Calculated properties

When silver replacing germanium in hexagonal Y<sub>5</sub>Ge<sub>3</sub> [P6<sub>3</sub>/mcm, No. 193] (1 of 12 replaced) is calculated with HSE06 hybrid DFT, the density of states within about 0.4 eV of the Fermi level is 0.500 states/eV per atom.
When trigonal Co<sub>7</sub>Pd<sub>2</sub>Ni [P3m1, No. 156] is calculated with vdW-DF (remark: doubtful: it includes the strain energy of another functional's geometry), the formation energy is 0.13 eV/atom.
When Cr substituting for W in W2C [Pbcn] (1 in 16) is calculated with HSE06 hybrid DFT, the density of states within about 0.4 eV of the Fermi level is 0.402 states/eV per atom.
When Ga5AlP4Sb2 [Cm] is calculated with r2SCAN meta-GGA, the volume is 23.0 Å³/atom.